HSE06-D3(BJ)//r²SCAN+rVV10 run on single-silanol-terminated (101) surface of α-cristobalite SiO2 with a hydroxyl density of 4.9 nm⁻², etch step (*O)3SiF + HF(g) → (*O)2SiF2 + *OH (HF breaking the Si-O back bond; biaxially strained by -2%), A_cell = 1.57 nm² (remark: not checked against measurements) finished: energy of adsorption before reaction (negative = favourable) = -0.63 eV, E(product) − E(separated reactants) = 0.26 eV, ΔE_rxn (separated reactants → product, best site found) = -0.31 eV
HSE06-D3(BJ)//r²SCAN+rVV10 run on hydrogen-passivated germanium (111) surface, reaction SnCl2(g) + H* → SnHCl2* (insertion in a surface bond) at a surface Ge atom, in-plane supercell area 1.25 nm² (remark: not checked against measurements) finished: ΔE_ads before reaction (negative if bound) = -0.72 eV, energy of the product relative to the separated reactants = -0.89 eV
HSE06-D3(BJ)//r²SCAN+rVV10 run on silicon (100)-(2×1) surface, dimer dangling bonds each saturated by one H, reaction Si-H* + SbCl3 → Si-SbCl2* + HCl (ligand exchange on a hydrogen-ended surface), in-plane supercell area 1.18 nm² (remark: not checked against measurements) finished: ΔE_ads before reaction (negative if bound) = -0.66 eV, reaction energy from separated reactants to separated products = -0.25 eV, ΔE_rxn from the separated reactants to the adsorbed products, prior to desorption = -0.35 eV, product desorption energy = 0.10 eV
rev-vdW-DF2//r²SCAN+rVV10 run on pristine β-Si3N4(0001), etch step NF3(g) → 3 F (each on 1 Si) + N (on 1 N), with the surface's Si-N parted, and Si-N and Si-N formed (NF3 breaking its N-F bond), A_cell = 1.50 nm² (remark: not checked against measurements; the surface is metastable, as it has a lower form) finished: energy of adsorption before reaction (negative = favourable) = -0.48 eV, E(product) − E(separated reactants) = -12.51 eV